Task: estimate the optB88-vdW result for GaHfPd$_{2}$ (Fm$\bar{3}$m, cubic).
Answer: lattice constant a 6.418 Å

Task: estimate the an optimally tuned hybrid with spin-orbit coupling result for monoclinic Ga$_{2}$O$_{3}$ (geometry: r2SCAN).
Answer: calculated min. direct gap 5.12 eV
Experimentally, it has a smallest direct gap of 4.9 eV (β, ARPES).